Simulation summary

| Compound | Case | Method | Smallest bond length d(Hf–O) [Å] | Largest bond length d(Hf–O) [Å] | Surface–adsorbate Hf–O bond length [Å] |
|---|---|---|---|---|---|
| bare monoclinic HfO2(-111) | surface Hf atom (bonded to 6 O, and to O of the adsorbate; 0.9 Å below the adsorbate-free surface's top heavy atom; one of 3 alike) beside intact adsorbed Mo(CO)6, coverage 0.76 per nm² | r²SCAN+rVV10 | 2.08 | 2.26 | 2.19 |